Calculated properties

PW91 predicts that double perovskite Ba2CaIrO6 (remark: not the ground state; doubtful) has a density of electronic states g(E) within roughly 0.2 eV on either side of the Fermi level of 0.269 states/eV per atom and a spin polarization near the Fermi level of 27.69 %.

DFT (PBE) gives PtPdNi2Ge4 (space group Pm, no. 6) (+1.2% equibiaxial strain in (001)) a density of electronic states g(E) within roughly 0.2 eV on either side of the Fermi level of 0.265 states/eV per atom.

DFT (PBEsol) gives Mg2AsBr (space group R-3m, no. 166) (under 10 GPa pressure) a density of electronic states g(E) within roughly 0.2 eV on either side of the Fermi level of 0.249 states/eV per atom and a mean Fermi velocity ⟨v_F⟩ of 4.234 10⁵ m/s.

DFT-LDA predicts that Ti4WC5 (space group R-3m, no. 166) (+1.6% equibiaxial strain in (0001)) has a density of electronic states g(E) within roughly 0.2 eV on either side of the Fermi level of 0.283 states/eV per atom.

WC gives GdCoNi4 (space group Cmmm, no. 65) (+1% uniaxial deformation along [100]) a density of electronic states g(E) within roughly 0.2 eV on either side of the Fermi level of 1.196 states/eV per atom, a spin polarization near the Fermi level of -51.95 % and a maximum spin magnetic moment on a single atom of 6.853 μB.

r2SCAN meta-GGA gives VCoB2 (space group I-4m2, no. 119) (under 7.5 GPa pressure) a density of electronic states g(E) within roughly 0.2 eV on either side of the Fermi level of 0.424 states/eV per atom.

DFT (PBEsol) predicts that Ce2NiSi3 (space group P-6m2) (+3% uniaxial strain along [11-20]) (remark: doubtful) has a density of electronic states g(E) within roughly 0.2 eV on either side of the Fermi level of 1.035 states/eV per atom.

r²SCAN+SOC predicts that Tl5Sb4Bi (space group I-4m2, no. 119) has a density of electronic states g(E) within roughly 0.2 eV on either side of the Fermi level of 0.148 states/eV per atom.

DFT (PBE) predicts that a sheet of FeNiBr4 has a density of electronic states g(E) within roughly 0.2 eV on either side of the Fermi level of 0.658 states/eV per atom, a spin polarization near the Fermi level of -99.99 % and a maximum spin magnetic moment on a single atom of 3.514 μB.

AM05 gives Ca2CdZnSe4 (space group P4/mmm) (remark: doubtful) a density of electronic states g(E) within roughly 0.2 eV on either side of the Fermi level of 0.129 states/eV per atom.

DFT (PBEsol) predicts that NbP (space group P-6m2, no. 187) has a density of electronic states g(E) within roughly 0.2 eV on either side of the Fermi level of 0.287 states/eV per atom and a mean Fermi velocity ⟨v_F⟩ of 3.061 10⁵ m/s.

DFT-LDA predicts that Nb3Ta3Al2 (space group R32, no. 155) has a density of electronic states g(E) within roughly 0.2 eV on either side of the Fermi level of 1.410 states/eV per atom.

DFT (PBE) predicts that dyscrasite (Ag3Sb) (space group Pmm2, no. 25) has a density of electronic states g(E) within roughly 0.2 eV on either side of the Fermi level of 0.282 states/eV per atom and a mean Fermi velocity ⟨v_F⟩ of 9.518 10⁵ m/s.

DFT-LDA gives C54-TiSi2 a density of electronic states g(E) within roughly 0.2 eV on either side of the Fermi level of 0.376 states/eV per atom.

DFT (PBE) gives Zr2Ni (space group I4/mcm, no. 140) a density of electronic states g(E) within roughly 0.2 eV on either side of the Fermi level of 1.013 states/eV per atom.

DFT-LDA predicts that TiSTe (space group P-3m1) has a density of electronic states g(E) within roughly 0.2 eV on either side of the Fermi level of 0.622 states/eV per atom.